DFT results

Within rev-vdW-DF2, ZrHf₃S₃Se₅ [Cm] is found to have an energy of formation of -1.49 eV/atom.
PbHg₃Te₄ [P4̄3m] was studied in MACE-MPA-0 (machine-learned potential), where its energy of formation equals -0.18 eV/atom.
Mn₄CoFe₄ [I4/mmm] was studied in DFT-PBEsol, where its energy of formation equals 0.03 eV/atom.
Within MACE-MPA-0 (machine-learned potential), NiFe₃ [Cmmm] is found to have an energy of formation of 0.00 eV/atom.
Within DFT-PBEsol, Al₆AgNi₃Pt₂ [Amm2] is found to have an energy of formation of -0.64 eV/atom.
MnCoIn [I4mm] was studied in MACE-MPA-0 (machine-learned potential), where its energy of formation equals 0.06 eV/atom.
Mn2CuGaN [P4/mmm] was studied in PET-OMat-S (machine-learned potential) (remark: not the ground state), where its energy of formation equals -0.15 eV/atom.
Within DFT-r2SCAN, Li₃Ni₁₂Co [P4/mmm] is found to have an energy of formation of 0.04 eV/atom.
SnCd₂SSe₂ [P3̄m1] was studied in DFT-HSE06 (remark: doubtful: it includes the strain energy of another functional's geometry), where its energy of formation equals -0.52 eV/atom.
CuSb₂Se₆ [C2/m] was studied in rev-vdW-DF2, where its energy of formation equals -0.05 eV/atom.
Cu₃Mg₂Ge [P6₃/mmc] was studied in DFT-r2SCAN, where its energy of formation equals -0.22 eV/atom.
ReV [Pm3̄m] was studied in DFT-PBEsol, where its energy of formation equals -0.35 eV/atom.
Within DFT-r2SCAN, In₅Hf₄Zn [P4/mmm] is found to have an energy of formation of -0.15 eV/atom.
Within MS-PBEl, CdPbTe₂ [Amm2] (remark: doubtful: it includes the strain energy of another functional's geometry) is found to have an energy of formation of -0.22 eV/atom.
Ti₆Sb₂O [C2/m] was studied in SevenNet-0 (machine-learned potential), where its energy of formation equals -0.84 eV/atom.
Sc2CuInO5 [P3m1] was studied in MS2 (remark: doubtful: it includes the strain energy of another functional's geometry), where its energy of formation equals -2.34 eV/atom.